formula & space group & system & functional & frequency of the lowest Γ-point optical mode (negative values denote imaginary frequencies) [cm-1] \\
\hline
KMgP & P4/nmm & - & GGA-PBEsol & 107.2 \\
ordered Ge$_{0.25}$Si$_{0.75}$O$_2$ & Cmmm & (010) in-plane biaxial strain of +3%, no out-of-plane cell relaxation & GGA-PBE & 221.5 \\
cubic perovskite barium zirconium oxide & - & (110)-plane biaxial strain: +2.4% & rigid-ion Morse (force field) & 116.8 \\
Co3NiAl4 & R3 & - & PET-OMat-S (machine-learned potential) & 132.3 \\